First-principles data

1. RuPtNi2 in R-3m: PET-OMat-S (machine-learned potential) elastic constant C44 87.40 GPa, Poisson's ratio (Hill average) 0.300, longitudinal speed of sound in a polycrystal 5.260 km/s, transverse speed of sound in a polycrystal 2.810 km/s, elastic Debye temperature 398.3 K
2. Ba2ScNbSe6 in Fm-3m: MACE-MPA-0 (machine-learned potential) bulk modulus 47 GPa
3. MnFePt2 in Pmmm: PW91 (remark: not the ground state) magnetic moment 1.93 μB/atom
4. Ga4C in P-43m, under 6 GPa: DFT-LDA volume 14.2 Å³/atom